Computed values

Ta4AgPd5 [Cmmm] | r²SCAN+rVV10 | volume: 15.9 Å³/atom
Ga4NAs2Sb [#121] | MACE-MPA-0 (machine-learned potential) | lowest optical phonon at the zone centre (negative if imaginary): 74.56 cm⁻¹
AgLaSrGe [#216] | HSE06 | energy of formation: -0.52 eV/atom
zinc-blende SiGe, shear strain of +1.2% between the [001] and [110] directions | PBEsol | energy relative to the unstrained cell: 0.673 meV/atom | shear stress: 0.839 GPa
Fr2PbCl4 [I4/mmm] | PET-MAD-S 1.6 (machine-learned potential) (remark: without LO-TO splitting) | top optical phonon: 190 cm-1
ZnMg4S3Se2 [#160] | r2SCAN | volume: 23.4 Å³/atom
Co2EuGe2 [#139] | r2SCAN | lowest optical phonon at the zone centre (negative if imaginary): 121.3 cm⁻¹
SnGeSi4 [#156], at 2 GPa | HSE06 | calculated smallest direct gap: 0.999 eV
TaTlRa2O6 [#225] | r2SCAN | mean electron mass: 0.34 m_e
Al4V4NbTa3 [#25] | LDA (remark: doubtful: it includes the strain energy of another functional's geometry) | energy of formation: -0.17 eV/atom
Al2BaTe4 [#97] | TPSS (remark: doubtful: it includes the strain energy of another functional's geometry) | energy of formation: -0.94 eV/atom
antiperovskite CuMn3N | PBEsol+DMFT (remark: not the ground state) | largest lasting moment of a d shell in the paramagnet: 3.336 μB | largest instantaneous moment of a d shell: 3.545 μB